Simulation summary

PBE+D3(BJ) predicts that a sheet of WMoSe2Te2 (Pmn21) (1 layer) (remark: doubtful) has an EA of 4.48 eV.

optB86b-vdW gives a chalcopyrite ZnGeAs$_2$(110) slab (6.1 Å thin film) an EA of 4.99 eV. In the lab, ZnGeAs2 (chalcopyrite, I-42d) shows an electron affinity of 4.2 eV.

r2SCAN meta-GGA gives an ordered ZnS$_{0.4}$Se$_{0.4}$Te$_{0.2}$(010) slab (Imm2, No. 44) (6.0 Å thin film) (remark: doubtful: the cells may differ in a second way, such as a distortion that only some of them made, so their differences needn't come from the stated change) an EA of 3.57 eV.

HSE06@PBE predicts that the (100) surface of KMgBi (P4/nmm) (7.3 Å film) has an EA of 3.04 eV.

DFT (PBE) predicts that a two-dimensional crystal of ordered W$_{0.5}$Mo$_{0.5}$Se$_2$ (Pmma, No. 51) (number of layers: 1) has an EA of 3.65 eV.

PBE0@PBE predicts that a two-dimensional crystal of Bi$_2$Sb$_4$Se$_6$Te$_3$ (C2/m, No. 12) (number of layers: 1) has an EA of 4.25 eV.

DFT (PBEsol) gives a GaAlO$_3$(0001) slab (R$\bar{3}$, No. 148) (17.9 Å thin film) an EA of 2.98 eV.

DFT (PBEsol) gives a zinc blende HgTe(110) slab (13.8 Å thin film) an EA of 4.56 eV. As measured, HgTe (F-43m) has an electron affinity of 5.5 eV.

rev-vdW-DF2 gives a two-dimensional crystal of CaCl$_2$ (R$\bar{3}$m, No. 166) (N = 3 layers) an EA of 2.76 eV.

HSE06@PBE predicts that a chalcopyrite AgGaSe$_2$(110) slab (8.6 Å thin film) has an EA of 4.18 eV.

HSE06@PBE predicts that a wurtzite BN(11$\bar{2}$0) slab (12.8 Å thin film) has an EA of 2.10 eV. Experimentally, BN (cubic, F-43m) has an electron affinity of -0.3 eV.

HSE06 hybrid DFT gives an ordered MgSn$_{0.5}$Si$_{0.5}$N$_2$(100) slab (I$\bar{4}$, No. 82) (9.4 Å thin film) an EA of 5.17 eV.

DFT (PBEsol) predicts that a ZnSnAsP(010) slab (Cc, No. 9) (12.2 Å thin film) has an EA of 4.52 eV.

DFT (PBEsol) gives a wolframite InTaO$_4$(001) slab (7.8 Å thin film) an EA of 4.04 eV.

DFT-LDA gives a scheelite-type PbWO$_4$(001) slab (12.3 Å thin film) an EA of 4.44 eV.

HSE06@PBE predicts that the (11-20) surface of wurtzite CdSe (P63mc) (6.4 Å film) has an EA of 3.88 eV. Experiment gives CdSe (P63mc) an electron affinity of 4.95 eV (approximate value).

HSE06@PBE gives a PbSO$_3$(010) slab (P2$_1$/m, No. 11) (10.8 Å thin film) an EA of 2.71 eV.

PBEsol+D3(BJ) predicts that an AgAuTe(100) slab (Cmcm, No. 63) (8.8 Å thin film) has an EA of 4.15 eV.

DFT (PBE) predicts that a sheet of PbSe (Cmcm) (2 layers) has an EA of 3.35 eV. Experiment gives PbSe (Fm-3m) an electron affinity of 4.2 eV.

HSE06@PBE gives a sheet of Bi3SbSeTe5 (remark: doubtful) an EA of 4.42 eV.

r2SCAN meta-GGA gives a two-dimensional crystal of CrSiTe$_3$ an EA of 4.49 eV.

PBE+D3(BJ) gives an ordered CdS$_{0.5}$Se$_{0.5}$(11$\bar{2}$0) slab (P3m1, No. 156) (8.6 Å thin film) an EA of 4.19 eV.

HSE06@PBE gives a two-dimensional crystal of Sb$_2$SeTe$_2$ (R3m, No. 160) (number of layers: 1) (remark: doubtful) an EA of 3.82 eV.

DFT (PBEsol) gives the (11-20) surface of SrCaCu2Sb2 (P-3m1) (6.8 Å film) an EA of 3.72 eV.